Crystal	Case	Functional	Remark	Result
low-density a-InGaZnO4 (ρ = 5.53 g/cm³)	Zn atom (bonded to 4 O; 3.37 Å from the defect) at interstitial H (charge +1; as a hydroxyl; nearest metals Zn at 2.3 Å, Ga at 2.4 Å, Zn at 2.8 Å, Zn at 2.9 Å and Zn at 3.1 Å)	DFT-r2SCAN	such values missed their lab check; a learned potential made the glass	electric quadrupole interaction constant C_Q(⁶⁷Zn) 46.0 MHz; EFG asymmetry parameter η 0.22
non-crystalline In-Zn oxide of metal composition In:Zn = 1:5	Zn atom (bonded to 4 O; 3.53 Å from the defect) at interstitial H (charge +1; as a hydroxyl; nearest metals Zn at 2.5 Å, Zn at 2.5 Å, Zn at 2.6 Å, Zn at 2.7 Å and Zn at 2.8 Å)	HSE06 on r2SCAN geometries	such values missed their lab check; a learned potential made the glass; includes a lasting rearrangement of the glass	electric quadrupole interaction constant C_Q(⁶⁷Zn) 29.7 MHz
non-crystalline In-Zn oxide of metal composition In:Zn = 1:3	Zn atom (bonded to 4 O at 1.93 to 2.08 Å), quenched, defect-free, sample ID 1	r2SCAN with semicore states	such values missed their lab check; a learned potential made the glass	electric quadrupole interaction constant C_Q(⁶⁷Zn) -20.7 MHz
amorphous Ga-Zn oxide (Ga:Zn = 1:2)	Zn atom (bonded to 4 O at 1.91 to 2.18 Å), defect-free, quenched sample 1	DFT-r2SCAN	such values missed their lab check; a learned potential made the glass	electric quadrupole interaction constant C_Q(⁶⁷Zn) 25.4 MHz; EFG asymmetry parameter η 0.51
amorphous In-Ga-Zn oxide (In:Ga:Zn = 1:1:2)	Zn atom (bonded to 4 O; 3.21 Å from the defect) at interstitial H (charge -1; as H on metal; nearest metals Zn at 1.8 Å, In at 1.9 Å, Zn at 2.9 Å, Ga at 3.0 Å and Zn at 3.2 Å)	HSE06 on r2SCAN geometries	such values missed their lab check; a learned potential made the glass; usually not the lowest form at this charge	electric quadrupole interaction constant C_Q(⁶⁷Zn) 29.7 MHz
non-crystalline Ga-Zn oxide of metal composition Ga:Zn = 1:5	Zn atom (bonded to 4 O; 3.44 Å from the defect) at an O vacancy (charge 0; the missing O was bonded to 4 Zn; nearest metals Zn at 1.5 Å, Zn at 1.7 Å, Zn at 2.0 Å, Zn at 2.1 Å and Zn at 2.8 Å)	HSE06 on r2SCAN geometries	such values missed their lab check; a learned potential made the glass	electric quadrupole interaction constant C_Q(⁶⁷Zn) 19.1 MHz
amorphous In-Ga-Zn oxide (In:Ga:Zn = 3:1:2)	Zn atom (bonded to 4 O at 1.93 to 2.12 Å), defect-free, quenched sample 5	HSE06 on r2SCAN geometries	such values missed their lab check; a learned potential made the glass	electric quadrupole interaction constant C_Q(⁶⁷Zn) -22.9 MHz
amorphous In-Ga-Zn oxide (In:Ga:Zn = 5:1:3)	Zn atom (bonded to 4 O at 1.99 to 2.18 Å), defect-free, quenched sample 3	LAK on r2SCAN geometries	such values missed their lab check; a learned potential made the glass	electric quadrupole interaction constant C_Q(⁶⁷Zn) 37.5 MHz
amorphous In-Ga-Zn-O (In:Ga:Zn = 1:3:2)	Zn atom (with a share of the trapped electrons; neighbours O at 1.97 and 2.02 Å; nearest metal In at 2.72 Å; 1.66 Å from the defect) at an O vacancy (charge 0; the missing O was bonded to 1 In, 1 Ga and 1 Zn; nearest metals Zn at 1.7 Å, In at 2.0 Å, Ga at 2.6 Å, Zn at 3.2 Å and Ga at 3.6 Å)	LAK on r2SCAN geometries	such values missed their lab check; a learned potential made the glass	electric quadrupole interaction constant C_Q(⁶⁷Zn) 37.2 MHz; EFG asymmetry parameter η 0.38
amorphous In-Ga-Zn-O (In:Ga:Zn = 1:2:1)	Zn atom (bonded to 4 O; to 5 O without the defect; 2.53 Å from the defect) at an O vacancy holding one H (charge +1; as H on metal; the missing O was bonded to 1 In, 1 Ga and 1 Zn; nearest metals Ga at 1.8 Å, In at 2.1 Å, Zn at 2.5 Å, Ga at 2.8 Å and Zn at 3.4 Å)	LAK on r2SCAN geometries	such values missed their lab check; a learned potential made the glass	electric quadrupole interaction constant C_Q(⁶⁷Zn) -29.6 MHz
non-crystalline In-Zn oxide of metal composition In:Zn = 1:1	Zn atom (bonded to 4 O and 1 H; to 4 O without the defect; 1.91 Å from the defect) at an O vacancy holding two H (charge 0; as two H on metals; the missing O was bonded to 2 In and 1 Zn; nearest metals Zn at 1.9 Å, In at 2.0 Å, In at 2.1 Å, In at 3.1 Å and In at 3.4 Å)	LAK on r2SCAN geometries	such values missed their lab check; a learned potential made the glass; includes a lasting rearrangement of the glass	electric quadrupole interaction constant C_Q(⁶⁷Zn) -14.3 MHz
amorphous In-Ga-Zn oxide (In:Ga:Zn = 2:2:1)	Zn atom (bonded to 4 O; 3.45 Å from the defect) at interstitial H (charge -1; as a hydroxyl; nearest metals Ga at 2.4 Å, In at 2.6 Å, In at 2.7 Å, In at 3.2 Å and In at 3.2 Å)	LAK on r2SCAN geometries	such values missed their lab check; a learned potential made the glass; metals trap two of the electrons, and in HSE06 such forms are almost never as stable as charge +1; includes a lasting rearrangement of the glass	electric quadrupole interaction constant C_Q(⁶⁷Zn) -15.0 MHz
amorphous In-Ga-Zn oxide (In:Ga:Zn = 5:1:6)	Zn atom (bonded to 3 O and 1 H; to 4 O without the defect; 1.72 Å from the defect) at an O vacancy holding two H (charge 0; as two H on metals; the missing O was bonded to 1 In, 1 Ga and 1 Zn; nearest metals Zn at 1.9 Å, Ga at 1.9 Å, In at 2.3 Å, Zn at 3.4 Å and Zn at 3.5 Å)	LAK on r2SCAN geometries	such values missed their lab check; a learned potential made the glass	electric quadrupole interaction constant C_Q(⁶⁷Zn) -24.7 MHz
amorphous In-Ga-Zn-O (In:Ga:Zn = 4:2:3)	Zn atom (bonded to 4 O; 3.79 Å from the defect) at interstitial H (charge -1; as H on metal; nearest metals Zn at 1.6 Å, In at 2.1 Å, In at 2.9 Å, In at 3.0 Å and In at 3.1 Å)	DFT-r2SCAN	such values missed their lab check; a learned potential made the glass; usually not the lowest form at this charge	electric quadrupole interaction constant C_Q(⁶⁷Zn) -19.6 MHz; EFG asymmetry parameter η 0.25